Computed values

| Crystal | Symmetry | Theory | Shear modulus of elasticity [GPa] | E [GPa] |
|---|---|---|---|---|
| K3Na9BiNb3O16 | R3m, #160 | r2SCAN | 17 | 46 |
| NbV3O10 | P21, #4 | r2SCAN | 36 | 81 |